- LaF₃(0001) slab, ligand transfer F* + HBr → Br* + HF, which hands Br to a top La atom (originally bonded to 9 F), periodic surface cell, 1.33 nm² in area: r2SCAN+rVV10 (remark: not checked against measurements) initial-state adsorption energy E_ads (negative values indicate binding) -0.52 eV, overall reaction energy, separated reactants to separated products -0.23 eV, reaction energy before product desorption, relative to the separated reactants -0.80 eV, desorption energy of the product molecule 0.57 eV